Relaxed structures from a DFT study of Mg substituting for Al at the coincidence interface of Al-terminated θ-CuAl2(001) with two sheets of graphene

They can include metastable forms and reference structures, such as a clean host or a free molecule. Learned potentials proposed many of the starting structures, and made any amorphous part.

A periodic cell (Al59C80Cu30Mg), relaxed in r2SCAN+rVV10 with the first 58 atoms held:
170
Lattice="5.9905 5.9905 0 -11.981 5.9905 0 -0.4196 -0.4196 19.7198" pbc="T T T"
C -1.664 1.918 14.944
C -3.055 2.309 14.935
C 0.729 2.502 14.941
C -0.66 2.914 14.92
C -5.859 3.106 14.927
C -7.25 3.51 14.918
C -1.061 4.307 14.917
C -2.451 4.716 14.936
C -7.655 4.902 14.927
C -9.041 5.315 14.938
C -0.06 5.302 14.94
C -5.254 5.507 14.93
C 3.722 5.499 14.941
C 2.335 5.91 14.925
C -2.864 6.102 14.932
C -4.254 6.506 14.918
C -9.45 6.704 14.92
C -10.842 7.105 14.925
C 1.934 7.302 14.92
C -8.452 7.706 14.935
C 0.545 7.71 14.938
C -4.659 7.897 14.932
C -6.044 8.309 14.936
C -2.257 8.504 14.942
C -8.843 9.097 14.944
C -6.454 9.7 14.917
C -7.846 10.1 14.92
C -5.459 10.701 14.94
C -1.261 0.516 14.996
C 1.737 3.51 14.996
C -3.456 3.708 14.985
C -4.858 4.113 14.963
C 1.332 4.911 14.953
C -6.648 5.902 14.963
C -11.84 6.102 14.953
C -0.46 6.701 14.998
C -1.862 7.109 14.981
C -7.053 7.305 14.985
C -3.652 8.898 14.981
C -4.059 10.301 14.998
Cu -1.098 0.675 17.244
Cu 1.895 3.673 17.244
Cu -3.961 3.789 17.232
Cu -6.971 6.799 17.232
Cu -0.973 6.787 17.231
Cu -3.974 9.788 17.231
Al -3.086 1.701 18.49
Al -6.033 2.825 18.484
Al -0.11 2.755 18.494
Al -7.935 4.728 18.484
Al -1.942 4.727 18.487
Al 3.975 4.66 18.494
Al -10.982 5.792 18.486
Al -4.933 5.828 18.483
Al 1.022 5.769 18.486
Al -9.06 7.675 18.49
Al -3.03 7.73 18.478
Al -6.034 8.819 18.487
Al 1.437 2.111 1.113
Al -1.544 3.214 1.1
Al -5.63 5.133 1.086
Al 0.344 5.12 1.112
Al -8.63 6.228 1.097
Al -2.637 6.23 1.099
Al 3.33 6.205 1.115
Al -4.53 8.126 1.101
Al 1.459 8.12 1.097
Al -7.544 9.214 1.102
Al -1.531 9.228 1.105
Al -5.642 11.107 1.112
Cu -0.606 1.169 2.303
Cu -3.587 4.175 2.276
Cu 2.39 4.164 2.303
Cu -6.585 7.175 2.279
Cu -0.589 7.171 2.289
Cu -3.589 10.173 2.291
Al -2.626 2.14 3.479
Al -5.625 3.215 3.469
Al 0.364 3.202 3.497
Al -7.546 5.14 3.472
Al -1.558 5.141 3.474
Al 4.424 5.135 3.497
Al -10.548 6.208 3.484
Al -4.548 6.212 3.464
Al 1.437 6.202 3.483
Al -8.62 8.136 3.481
Al -2.619 8.143 3.471
Al -5.618 9.203 3.478
Cu -0.591 1.177 4.705
Cu -3.589 4.18 4.662
Cu 2.395 4.18 4.705
Cu -6.578 7.173 4.667
Cu -0.593 7.175 4.684
Cu -3.587 10.17 4.687
Al -4.516 2.116 5.815
Al -1.545 3.233 5.836
Al -5.649 5.115 5.821
Al -8.642 6.247 5.82
Al -2.643 6.244 5.833
Al -4.512 8.12 5.842
Al -7.527 9.216 5.84
Al 1.442 2.152 5.879
Al 0.349 5.127 5.86
Al 3.37 6.212 5.875
Al -1.571 9.188 5.88
Al -5.639 11.115 5.862
Cu -3.603 4.181 7.089
Cu -6.574 7.16 7.099
Cu -0.572 7.162 7.119
Cu -3.599 10.191 7.123
Cu -0.592 1.179 7.177
Cu 2.394 4.179 7.175
Al -2.657 2.159 8.118
Al -5.637 3.255 8.068
Al 0.238 3.324 8.091
Al 4.53 5.025 8.096
Al -7.499 5.12 8.068
Al -1.605 5.173 8.142
Al -10.454 6.285 8.097
Al -4.462 6.286 8.071
Al 1.512 6.292 8.096
Al -8.6 8.112 8.123
Al -5.603 9.174 8.135
Mg -2.507 8.254 8.556
C -1.18 0.6 11.624
C -2.572 1.003 11.623
C -0.177 1.603 11.622
C -2.977 2.396 11.617
C -4.37 2.801 11.618
C -0.581 2.995 11.621
C -1.974 3.4 11.618
C -7.169 3.596 11.633
C 1.815 3.595 11.624
C -8.563 4.001 11.623
C 0.423 3.999 11.621
C -4.775 4.194 11.629
C -6.167 4.599 11.636
C 2.819 4.598 11.622
C -2.379 4.792 11.616
C -3.772 5.197 11.627
C -8.968 5.393 11.615
C 0.019 5.391 11.616
C -10.361 5.797 11.61
C -1.374 5.795 11.612
C -6.572 5.991 11.629
C 2.416 5.99 11.619
C -7.965 6.395 11.618
C 1.022 6.395 11.611
C -4.177 6.588 11.63
C -5.569 6.994 11.627
C -10.766 7.191 11.618
C -1.778 7.189 11.62
C -3.173 7.593 11.625
C -8.37 7.789 11.617
C 0.618 7.788 11.615
C -9.763 8.193 11.622
C -0.775 8.194 11.623
C -5.974 8.387 11.616
C -7.366 8.792 11.618
C -3.577 8.987 11.62
C -4.971 9.392 11.612
C -7.77 10.184 11.621
C -5.375 10.784 11.615
C -6.767 11.188 11.621
Cu -1.041 0.731 19.622
Cu 1.951 3.73 19.623
Cu -3.997 3.765 19.602
Cu -6.994 6.764 19.603
Cu -1.006 6.762 19.61
Cu -3.997 9.755 19.61

A periodic cell (Al59C80Cu30Mg), relaxed in r2SCAN+rVV10 with the first 58 atoms held:
170
Lattice="5.9905 5.9905 0 -11.981 5.9905 0 -0.4196 -0.4196 19.7198" pbc="T T T"
C -1.664 1.918 14.944
C -3.055 2.309 14.935
C 0.729 2.502 14.941
C -0.66 2.914 14.92
C -5.859 3.106 14.927
C -7.25 3.51 14.918
C -1.061 4.307 14.917
C -2.451 4.716 14.936
C -7.655 4.902 14.927
C -9.041 5.315 14.938
C -0.06 5.302 14.94
C -5.254 5.507 14.93
C 3.722 5.499 14.941
C 2.335 5.91 14.925
C -2.864 6.102 14.932
C -4.254 6.506 14.918
C -9.45 6.704 14.92
C -10.842 7.105 14.925
C 1.934 7.302 14.92
C -8.452 7.706 14.935
C 0.545 7.71 14.938
C -4.659 7.897 14.932
C -6.044 8.309 14.936
C -2.257 8.504 14.942
C -8.843 9.097 14.944
C -6.454 9.7 14.917
C -7.846 10.1 14.92
C -5.459 10.701 14.94
C -1.261 0.516 14.996
C 1.737 3.51 14.996
C -3.456 3.708 14.985
C -4.858 4.113 14.963
C 1.332 4.911 14.953
C -6.648 5.902 14.963
C -11.84 6.102 14.953
C -0.46 6.701 14.998
C -1.862 7.109 14.981
C -7.053 7.305 14.985
C -3.652 8.898 14.981
C -4.059 10.301 14.998
Cu -1.098 0.675 17.244
Cu 1.895 3.673 17.244
Cu -3.961 3.789 17.232
Cu -6.971 6.799 17.232
Cu -0.973 6.787 17.231
Cu -3.974 9.788 17.231
Al -3.086 1.701 18.49
Al -6.033 2.825 18.484
Al -0.11 2.755 18.494
Al -7.935 4.728 18.484
Al -1.942 4.727 18.487
Al 3.975 4.66 18.494
Al -10.982 5.792 18.486
Al -4.933 5.828 18.483
Al 1.022 5.769 18.486
Al -9.06 7.675 18.49
Al -3.03 7.73 18.478
Al -6.034 8.819 18.487
Al 1.434 2.11 1.108
Al -1.549 3.215 1.105
Al -5.63 5.134 1.089
Al 0.341 5.121 1.114
Al -8.63 6.229 1.096
Al -2.633 6.226 1.106
Al 3.33 6.203 1.102
Al -4.527 8.122 1.098
Al 1.462 8.119 1.109
Al -7.547 9.215 1.1
Al -1.534 9.226 1.107
Al -5.645 11.108 1.109
Cu -0.608 1.174 2.298
Cu -3.589 4.176 2.291
Cu 2.383 4.161 2.298
Cu -6.585 7.174 2.277
Cu -0.59 7.173 2.295
Cu -3.588 10.171 2.281
Al -2.633 2.142 3.486
Al -5.628 3.219 3.476
Al 0.357 3.205 3.49
Al -7.552 5.145 3.469
Al -1.558 5.14 3.488
Al 4.426 5.127 3.465
Al -10.547 6.207 3.469
Al -4.56 6.212 3.464
Al 1.433 6.202 3.489
Al -8.624 8.128 3.47
Al -2.632 8.141 3.466
Al -5.622 9.204 3.46
Cu -0.558 1.196 4.697
Cu 2.371 4.128 4.699
Cu -3.596 4.193 4.686
Cu -6.595 7.181 4.669
Cu -0.617 7.175 4.691
Cu -3.601 10.172 4.672
Al -5.654 5.13 5.83
Al -8.65 6.235 5.828
Al -2.662 6.235 5.848
Al -4.552 8.126 5.818
Al -1.548 9.229 5.84
Al 1.435 2.137 5.902
Al -4.62 2.205 5.875
Al -1.552 3.216 5.869
Al 0.357 5.133 5.873
Mg 3.329 6.233 5.875
Al -7.556 9.228 5.852
Al -5.651 11.13 5.851
Cu -3.616 4.211 7.144
Cu -6.606 7.177 7.102
Cu -3.595 10.176 7.105
Cu -0.583 1.194 7.211
Cu 2.384 4.16 7.214
Cu -0.637 7.196 7.153
Al -2.712 2.141 8.135
Al 0.283 3.294 8.137
Al 4.549 5.022 8.12
Al -7.53 5.122 8.091
Al -1.547 5.123 8.114
Al -10.491 6.224 8.129
Al -4.556 6.27 8.091
Al 1.435 6.284 8.141
Al -8.659 8.065 8.121
Al -2.722 8.107 8.081
Al -5.592 9.171 8.135
Al -5.68 3.273 8.153
C -1.236 0.522 11.625
C -0.233 1.525 11.624
C -3.034 2.318 11.62
C -4.427 2.723 11.624
C -0.638 2.917 11.622
C -2.03 3.322 11.619
C -7.227 3.517 11.635
C 1.759 3.517 11.625
C 0.366 3.921 11.623
C -4.831 4.116 11.631
C -6.224 4.52 11.638
C 2.763 4.52 11.623
C -2.435 4.714 11.616
C -3.828 5.119 11.624
C -9.023 5.313 11.617
C -0.038 5.314 11.621
C -10.417 5.718 11.613
C -1.431 5.718 11.616
C -6.627 5.912 11.627
C 2.359 5.912 11.621
C -8.021 6.316 11.617
C 0.965 6.317 11.616
C -4.231 6.512 11.625
C -5.624 6.915 11.621
C 3.362 6.915 11.625
C -10.822 7.112 11.62
C -1.836 7.112 11.627
C -3.228 7.515 11.63
C -8.425 7.71 11.615
C 0.56 7.711 11.623
C -9.819 8.115 11.623
C -0.832 8.115 11.629
C -6.029 8.309 11.612
C -7.422 8.713 11.615
C -3.632 8.908 11.625
C -5.025 9.313 11.613
C -2.628 9.911 11.626
C -7.826 10.106 11.619
C -5.43 10.706 11.618
C -6.822 11.11 11.621
Cu -1.04 0.733 19.618
Cu 1.948 3.728 19.619
Cu -3.999 3.766 19.609
Cu -6.994 6.765 19.602
Cu -1.004 6.764 19.614
Cu -3.999 9.755 19.607

A periodic cell (Al59C80Cu30Mg), relaxed in r2SCAN+rVV10 with the first 58 atoms held:
170
Lattice="5.9905 5.9905 0 -11.981 5.9905 0 -0.4196 -0.4196 19.7198" pbc="T T T"
C -1.664 1.918 14.944
C -3.055 2.309 14.935
C 0.729 2.502 14.941
C -0.66 2.914 14.92
C -5.859 3.106 14.927
C -7.25 3.51 14.918
C -1.061 4.307 14.917
C -2.451 4.716 14.936
C -7.655 4.902 14.927
C -9.041 5.315 14.938
C -0.06 5.302 14.94
C -5.254 5.507 14.93
C 3.722 5.499 14.941
C 2.335 5.91 14.925
C -2.864 6.102 14.932
C -4.254 6.506 14.918
C -9.45 6.704 14.92
C -10.842 7.105 14.925
C 1.934 7.302 14.92
C -8.452 7.706 14.935
C 0.545 7.71 14.938
C -4.659 7.897 14.932
C -6.044 8.309 14.936
C -2.257 8.504 14.942
C -8.843 9.097 14.944
C -6.454 9.7 14.917
C -7.846 10.1 14.92
C -5.459 10.701 14.94
C -1.261 0.516 14.996
C 1.737 3.51 14.996
C -3.456 3.708 14.985
C -4.858 4.113 14.963
C 1.332 4.911 14.953
C -6.648 5.902 14.963
C -11.84 6.102 14.953
C -0.46 6.701 14.998
C -1.862 7.109 14.981
C -7.053 7.305 14.985
C -3.652 8.898 14.981
C -4.059 10.301 14.998
Cu -1.098 0.675 17.244
Cu 1.895 3.673 17.244
Cu -3.961 3.789 17.232
Cu -6.971 6.799 17.232
Cu -0.973 6.787 17.231
Cu -3.974 9.788 17.231
Al -3.086 1.701 18.49
Al -6.033 2.825 18.484
Al -0.11 2.755 18.494
Al -7.935 4.728 18.484
Al -1.942 4.727 18.487
Al 3.975 4.66 18.494
Al -10.982 5.792 18.486
Al -4.933 5.828 18.483
Al 1.022 5.769 18.486
Al -9.06 7.675 18.49
Al -3.03 7.73 18.478
Al -6.034 8.819 18.487
Al 1.435 2.111 1.113
Al -1.545 3.216 1.096
Al -5.633 5.137 1.087
Al 0.34 5.122 1.106
Al -8.628 6.228 1.103
Al -2.64 6.236 1.098
Al 3.327 6.207 1.11
Al -4.533 8.127 1.105
Al 1.456 8.125 1.101
Al -7.544 9.214 1.101
Al -1.535 9.227 1.106
Al -5.644 11.105 1.112
Cu -0.609 1.171 2.296
Cu -3.587 4.181 2.275
Cu 2.386 4.163 2.297
Cu -6.585 7.177 2.29
Cu -0.592 7.175 2.284
Cu -3.59 10.173 2.296
Al -2.635 2.144 3.469
Al -5.628 3.221 3.474
Al 0.357 3.205 3.488
Al -1.56 5.147 3.473
Al 4.416 5.137 3.492
Al -7.558 5.151 3.484
Al -10.548 6.209 3.485
Al -4.559 6.209 3.469
Al 1.431 6.207 3.474
Al -8.625 8.132 3.481
Al -2.626 8.142 3.477
Al -5.624 9.206 3.482
Cu -0.605 1.183 4.691
Cu -3.597 4.179 4.662
Cu 2.382 4.176 4.693
Cu -6.596 7.178 4.689
Cu -0.602 7.182 4.678
Cu -3.596 10.169 4.697
Al -1.547 3.24 5.831
Al -5.662 5.128 5.834
Al 0.335 5.138 5.842
Al -2.655 6.228 5.828
Al 3.331 6.231 5.848
Al -4.546 8.113 5.849
Al -7.542 9.234 5.832
Al -5.654 11.119 5.836
Al -4.558 2.148 5.852
Al 1.455 2.117 5.853
Al -8.604 6.184 5.901
Al -1.547 9.241 5.861
Cu -0.603 1.197 7.147
Cu -3.59 4.176 7.098
Cu 2.382 4.185 7.149
Cu -6.584 7.191 7.125
Cu -0.604 7.19 7.126
Cu -3.613 10.148 7.136
Al -2.688 2.115 8.091
Al -5.701 3.322 8.091
Al 0.262 3.317 8.082
Al 4.475 5.099 8.095
Al -1.584 5.165 8.128
Al -10.526 6.243 8.09
Al -4.554 6.198 8.117
Al 1.465 6.27 8.1
Al -8.674 8.111 8.082
Al -2.71 8.057 8.086
Al -5.673 9.244 8.107
Mg -7.678 5.271 8.584
C -1.2 0.478 11.623
C -0.197 1.481 11.619
C -2.997 2.274 11.616
C -4.39 2.678 11.62
C -0.601 2.874 11.616
C -1.993 3.278 11.614
C -7.189 3.471 11.636
C 1.796 3.473 11.621
C 0.403 3.877 11.618
C -4.793 4.071 11.631
C -6.185 4.474 11.637
C 2.799 4.476 11.62
C -2.398 4.67 11.614
C -3.791 5.074 11.624
C -8.988 5.268 11.605
C -0.001 5.27 11.616
C -10.383 5.675 11.607
C -1.394 5.674 11.613
C -6.589 5.868 11.621
C 2.396 5.868 11.618
C -7.984 6.273 11.602
C 1.002 6.273 11.612
C -4.194 6.467 11.627
C -5.586 6.872 11.619
C 3.398 6.871 11.622
C -10.786 7.068 11.614
C -1.798 7.067 11.627
C -3.191 7.471 11.631
C -8.39 7.669 11.608
C 0.597 7.666 11.618
C -9.782 8.072 11.617
C -0.795 8.07 11.629
C -5.992 8.265 11.61
C -7.386 8.671 11.613
C -3.596 8.862 11.624
C -4.989 9.268 11.611
C -2.592 9.865 11.622
C -7.79 10.063 11.62
C -5.394 10.662 11.616
C -6.786 11.066 11.622
Cu -1.041 0.73 19.619
Cu 1.95 3.73 19.62
Cu -3.998 3.767 19.603
Cu -6.996 6.765 19.607
Cu -1.005 6.764 19.607
Cu -3.998 9.756 19.613

A periodic cell (Al59C80Cu30Mg), relaxed in r2SCAN+rVV10 with the first 58 atoms held:
170
Lattice="5.9905 5.9905 0 -11.981 5.9905 0 -0.4196 -0.4196 19.7198" pbc="T T T"
C -1.664 1.918 14.944
C -3.055 2.309 14.935
C 0.729 2.502 14.941
C -0.66 2.914 14.92
C -5.859 3.106 14.927
C -7.25 3.51 14.918
C -1.061 4.307 14.917
C -2.451 4.716 14.936
C -7.655 4.902 14.927
C -9.041 5.315 14.938
C -0.06 5.302 14.94
C -5.254 5.507 14.93
C 3.722 5.499 14.941
C 2.335 5.91 14.925
C -2.864 6.102 14.932
C -4.254 6.506 14.918
C -9.45 6.704 14.92
C -10.842 7.105 14.925
C 1.934 7.302 14.92
C -8.452 7.706 14.935
C 0.545 7.71 14.938
C -4.659 7.897 14.932
C -6.044 8.309 14.936
C -2.257 8.504 14.942
C -8.843 9.097 14.944
C -6.454 9.7 14.917
C -7.846 10.1 14.92
C -5.459 10.701 14.94
C -1.261 0.516 14.996
C 1.737 3.51 14.996
C -3.456 3.708 14.985
C -4.858 4.113 14.963
C 1.332 4.911 14.953
C -6.648 5.902 14.963
C -11.84 6.102 14.953
C -0.46 6.701 14.998
C -1.862 7.109 14.981
C -7.053 7.305 14.985
C -3.652 8.898 14.981
C -4.059 10.301 14.998
Cu -1.098 0.675 17.244
Cu 1.895 3.673 17.244
Cu -3.961 3.789 17.232
Cu -6.971 6.799 17.232
Cu -0.973 6.787 17.231
Cu -3.974 9.788 17.231
Al -3.086 1.701 18.49
Al -6.033 2.825 18.484
Al -0.11 2.755 18.494
Al -7.935 4.728 18.484
Al -1.942 4.727 18.487
Al 3.975 4.66 18.494
Al -10.982 5.792 18.486
Al -4.933 5.828 18.483
Al 1.022 5.769 18.486
Al -9.06 7.675 18.49
Al -3.03 7.73 18.478
Al -6.034 8.819 18.487
Al 1.435 2.111 1.113
Al -1.545 3.216 1.096
Al -5.633 5.137 1.087
Al 0.34 5.122 1.106
Al -8.627 6.228 1.103
Al -2.64 6.236 1.098
Al 3.327 6.207 1.11
Al -4.533 8.127 1.105
Al 1.456 8.125 1.101
Al -7.544 9.214 1.101
Al -1.535 9.227 1.106
Al -5.643 11.105 1.112
Cu -0.609 1.17 2.296
Cu -3.587 4.181 2.275
Cu 2.387 4.163 2.297
Cu -6.585 7.177 2.291
Cu -0.592 7.175 2.284
Cu -3.59 10.173 2.297
Al -2.635 2.144 3.469
Al -5.628 3.221 3.473
Al 0.357 3.205 3.489
Al -1.559 5.147 3.473
Al 4.416 5.137 3.492
Al -7.558 5.151 3.485
Al -10.548 6.209 3.485
Al -4.559 6.209 3.47
Al 1.431 6.206 3.474
Al -8.625 8.132 3.482
Al -2.626 8.142 3.477
Al -5.624 9.205 3.483
Cu -0.605 1.183 4.691
Cu -3.597 4.179 4.662
Cu 2.382 4.176 4.693
Cu -6.596 7.178 4.69
Cu -0.602 7.182 4.677
Cu -3.596 10.168 4.697
Al -1.546 3.24 5.83
Al -5.661 5.128 5.835
Al 0.335 5.138 5.841
Al -2.655 6.228 5.827
Al 3.331 6.231 5.848
Al -7.542 9.234 5.834
Al -5.654 11.119 5.836
Al -4.557 2.147 5.851
Al 1.455 2.117 5.854
Al -8.604 6.184 5.902
Al -4.546 8.113 5.85
Al -1.547 9.241 5.861
Cu -0.603 1.198 7.147
Cu -3.59 4.175 7.097
Cu 2.382 4.184 7.149
Cu -6.583 7.191 7.127
Cu -0.604 7.19 7.124
Cu -3.613 10.147 7.138
Al -2.689 2.113 8.089
Al -5.696 3.318 8.092
Al 0.26 3.319 8.081
Al 4.474 5.101 8.097
Al -1.586 5.168 8.129
Al -10.527 6.242 8.092
Al -4.552 6.197 8.117
Al 1.463 6.269 8.1
Al -8.675 8.109 8.083
Al -2.708 8.056 8.086
Al -5.675 9.247 8.107
Mg -7.674 5.268 8.581
C -1.265 0.494 11.624
C -0.262 1.498 11.62
C -3.062 2.29 11.617
C -4.455 2.695 11.621
C -0.666 2.89 11.618
C -2.059 3.294 11.615
C -7.255 3.487 11.636
C 1.73 3.489 11.621
C 0.337 3.894 11.619
C -4.859 4.087 11.631
C -6.251 4.49 11.637
C 2.734 4.492 11.621
C -2.463 4.686 11.614
C -3.856 5.091 11.624
C -9.054 5.285 11.607
C -0.067 5.286 11.617
C -10.448 5.691 11.609
C -1.46 5.69 11.614
C -6.654 5.884 11.621
C 2.33 5.884 11.619
C -8.05 6.29 11.604
C 0.937 6.289 11.613
C -4.26 6.484 11.627
C -5.652 6.889 11.62
C 3.333 6.888 11.623
C -10.851 7.085 11.615
C -1.864 7.084 11.627
C -3.257 7.487 11.632
C -8.455 7.685 11.609
C 0.532 7.682 11.619
C -9.848 8.088 11.617
C -0.86 8.086 11.629
C -6.058 8.281 11.611
C -7.451 8.687 11.613
C -3.661 8.878 11.625
C -5.054 9.285 11.612
C -2.658 9.881 11.624
C -7.855 10.079 11.62
C -5.46 10.678 11.617
C -6.852 11.082 11.622
Cu -1.041 0.73 19.619
Cu 1.95 3.73 19.62
Cu -3.998 3.767 19.603
Cu -6.996 6.764 19.607
Cu -1.005 6.764 19.607
Cu -3.998 9.756 19.613

A slab (Al59C80Cu30Mg), relaxed in r2SCAN+rVV10 with the first 58 atoms held:
170
Lattice="5.9905 5.9905 0 -11.981 5.9905 0 0 0 29.23" pbc="T T F"
C -1.664 1.918 9.841
C -3.055 2.309 9.832
C 0.729 2.502 9.838
C -0.66 2.914 9.816
C -5.859 3.106 9.823
C -1.061 4.307 9.814
C -2.451 4.716 9.832
C -7.655 4.902 9.823
C 1.332 4.911 9.85
C -9.041 5.315 9.835
C -0.06 5.302 9.836
C -5.254 5.507 9.826
C 3.722 5.499 9.838
C 2.335 5.91 9.822
C -11.84 6.102 9.85
C -2.864 6.102 9.829
C -4.254 6.506 9.815
C -9.45 6.704 9.817
C -10.842 7.105 9.822
C 1.934 7.302 9.817
C -8.452 7.706 9.832
C 0.545 7.71 9.835
C -4.659 7.897 9.829
C -6.044 8.309 9.832
C -2.257 8.504 9.838
C -8.843 9.097 9.841
C -1.26 9.5 9.814
C -6.454 9.7 9.814
C -7.846 10.1 9.816
C -5.459 10.701 9.836
C 1.737 3.51 9.893
C -3.456 3.708 9.882
C -4.858 4.113 9.86
C -6.648 5.902 9.86
C 4.729 6.506 9.893
C -0.46 6.701 9.895
C -1.862 7.109 9.878
C -7.053 7.305 9.882
C -3.652 8.898 9.878
C -4.059 10.301 9.895
Cu -1.098 0.675 12.141
Cu 1.895 3.673 12.141
Cu -3.961 3.789 12.129
Cu -6.971 6.799 12.129
Cu -0.973 6.787 12.128
Cu -3.974 9.788 12.128
Al -3.086 1.701 13.387
Al -0.11 2.755 13.391
Al -7.935 4.728 13.38
Al -1.942 4.727 13.384
Al 3.975 4.66 13.391
Al -10.982 5.792 13.383
Al -4.933 5.828 13.38
Al 1.022 5.769 13.383
Al -9.06 7.675 13.387
Al -3.03 7.73 13.375
Al -6.034 8.819 13.384
Al -0.043 8.815 13.38
C -0.141 1.572 6.486
C -2.941 2.367 6.486
C -4.334 2.77 6.486
C -0.545 2.966 6.486
C -1.938 3.369 6.485
C 1.851 3.565 6.488
C 0.458 3.968 6.487
C -4.738 4.164 6.487
C -6.132 4.567 6.486
C 2.854 4.567 6.486
C -2.342 4.763 6.486
C -3.735 5.166 6.486
C -8.931 5.362 6.486
C 0.054 5.362 6.487
C -10.325 5.765 6.485
C -1.339 5.766 6.487
C -6.535 5.961 6.487
C 2.45 5.961 6.485
C -7.929 6.364 6.486
C 1.057 6.364 6.485
C -4.139 6.56 6.486
C 4.847 6.56 6.488
C -5.533 6.963 6.486
C 3.453 6.963 6.487
C -10.729 7.159 6.486
C -1.743 7.159 6.488
C -3.136 7.562 6.488
C -8.332 7.758 6.486
C 0.653 7.758 6.486
C -9.726 8.162 6.487
C -0.74 8.162 6.487
C -5.936 8.357 6.486
C -7.33 8.761 6.485
C -3.54 8.956 6.488
C -4.933 9.36 6.487
C -1.144 9.555 6.486
C -2.537 9.959 6.486
C -7.733 10.155 6.486
C -5.337 10.754 6.487
C -6.731 11.157 6.487
Cu -1.041 0.731 14.517
Cu 1.951 3.729 14.518
Cu -3.998 3.766 14.504
Cu -6.994 6.762 14.503
Cu -1.006 6.763 14.506
Cu -3.997 9.755 14.506
Al 1.015 1.688 15.719
Al -1.968 2.794 15.707
Al -6.05 4.713 15.696
Al -0.079 4.701 15.718
Al -9.046 5.807 15.707
Al -3.057 5.809 15.71
Al 2.908 5.784 15.717
Al -4.951 7.705 15.708
Al 1.037 7.705 15.706
Al -7.963 8.789 15.706
Al -1.953 8.805 15.715
Al -6.065 10.684 15.713
Cu -1.029 0.749 16.914
Cu 1.968 3.741 16.916
Cu -4.007 3.758 16.907
Cu -7.002 6.753 16.906
Cu -1.01 6.753 16.903
Cu -4.006 9.75 16.903
Al -3.05 1.723 18.095
Al -0.063 2.782 18.104
Al -7.967 4.72 18.093
Al -1.987 4.727 18.1
Al 4.002 4.708 18.103
Al -10.977 5.78 18.093
Al -4.981 5.779 18.093
Al 1.011 5.777 18.094
Al -9.035 7.711 18.094
Al -3.049 7.712 18.09
Al -6.034 8.774 18.097
Al -0.051 8.783 18.091
Cu -1.027 0.752 19.312
Cu -4.015 3.75 19.304
Cu 1.972 3.742 19.312
Cu -7.009 6.746 19.304
Cu -1.024 6.748 19.294
Cu -4.012 9.738 19.294
Al -9.075 5.81 20.449
Al 1.036 7.676 20.449
Al 1.006 1.709 20.484
Al -1.961 2.801 20.478
Al -6.037 4.728 20.501
Al -0.081 4.704 20.466
Al -3.09 5.801 20.483
Al 2.927 5.777 20.484
Al -4.957 7.674 20.479
Al -7.957 8.795 20.477
Al -1.959 8.799 20.463
Al -6.06 10.685 20.465
Cu -3.999 3.721 21.733
Cu -7.04 6.763 21.734
Cu -1.025 6.756 21.725
Cu -4.003 9.74 21.723
Cu -1.021 0.757 21.769
Cu 1.977 3.752 21.767
Al -3.127 1.64 22.704
Al -0.136 2.88 22.709
Al 4.101 4.635 22.709
Al -7.948 4.677 22.696
Al -10.941 5.782 22.733
Al 1.009 5.801 22.736
Al -9.122 7.646 22.707
Al -3.111 7.66 22.741
Al -0.097 8.801 22.695
Al -1.987 4.729 22.753
Al -6.032 8.774 22.752
Mg -5.066 5.692 23.106
